Computed values

Mg6La4AgAu (space group Fmm2); BEEF-vdW; density of states within about 0.4 eV of the Fermi level: 0.936 states/eV per atom
HfTa2C2 (space group Immm); MS-B86bl; density of states within about 0.4 eV of the Fermi level: 0.301 states/eV per atom
Ge8SnSi (space group Cm); DFT-PBEsol; density of states within about 0.4 eV of the Fermi level: 0.055 states/eV per atom; energy of mixing from Ge4Si and Ge4Sn in the C2/m structure: 7.416 meV/atom
Mo3TeS8 (space group R-3m); DFT-HSE06; density of states within about 0.4 eV of the Fermi level: 0.178 states/eV per atom; spin polarisation near the Fermi level: -51.31 %; largest spin moment on one atom: 1.130 μB
Cu2CdSnSeSTe2 (space group Cm); PBEsol+D3(BJ); density of states within about 0.4 eV of the Fermi level: 0.129 states/eV per atom
CaIrFeGe2 (space group F222); DFT (LDA); density of states within about 0.4 eV of the Fermi level: 0.802 states/eV per atom; spin polarisation near the Fermi level: -46.52 %; largest spin moment on one atom: 1.224 μB
V3Zn6Al2Ga (space group C2/m), at 4 GPa; HISS; density of states within about 0.4 eV of the Fermi level: 0.204 states/eV per atom
NiFe (space group C2/m); DFT-PBEsol; density of states within about 0.4 eV of the Fermi level: 0.833 states/eV per atom; spin polarisation near the Fermi level: -20.23 %; largest spin moment on one atom: 2.554 μB; vs experimental value: Fe0.5Ni0.5 (alloy, Fm-3m): ordered moment = 2.54 μB (single crystal, for Fe, 300 K, disordered, neutron scattering)
Zr4TeSe3 (space group I4mm); r²SCAN+D3(BJ)-ATM; density of states within about 0.4 eV of the Fermi level: 0.541 states/eV per atom; energy of mixing from ZrTe and ZrSe in the P4/nmm structure: 16.87 meV/atom
Cu4Ni2Sn3Sb3 (space group R32), +1% biaxial strain in the (11-20) plane; r²SCAN+SOC; density of states within about 0.4 eV of the Fermi level: 0.391 states/eV per atom
NiSn4 (space group Fmmm); HSE12s; density of states within about 0.4 eV of the Fermi level: 0.366 states/eV per atom
Zr3Ir6FeCo2 (space group C2/m); LDA+SOC (remark: not the ground state); density of states within about 0.4 eV of the Fermi level: 1.011 states/eV per atom; largest spin moment on one atom: 1.672 μB; largest orbital moment on one atom, in size: 0.127 μB
In5GaN6 (space group P2/m); WC; density of states within about 0.4 eV of the Fermi level: 0.165 states/eV per atom
Zr2ZnIn (space group P4/mmm); DFT (LDA); density of states within about 0.4 eV of the Fermi level: 0.844 states/eV per atom
CdPbGeO4 (space group Pmc21), +1.6% biaxial strain in the (100) plane; LAK; density of states within about 0.4 eV of the Fermi level: 0.104 states/eV per atom
HfZr3Se6Te2 (space group P3m1), +1.5% biaxial strain in the (0001) plane; rev-vdW-DF2; density of states within about 0.4 eV of the Fermi level: 0.240 states/eV per atom